Calculated properties

glassy InGaZnO₄, In atom (bonded to 5 O; 3.31 Å from the defect) at interstitial H (charge +1; as a hydroxyl; nearest metals Zn at 2.4 Å, Zn at 2.5 Å, Zn at 2.6 Å, In at 2.7 Å and Zn at 2.9 Å); r2SCAN meta-GGA (remark: not checked against measurements; a learned potential made the glass; includes a lasting rearrangement of the glass; without the cell's charged background, about 0.2 eV higher per unit of positive charge; with the core hole its sign may differ); In 1s binding energy shift in the initial-state approximation, relative to the In mean in the pristine film: -0.06 eV; initial-state In 1s core-level binding energy shift relative to the same atom in the defect-free structure: -0.05 eV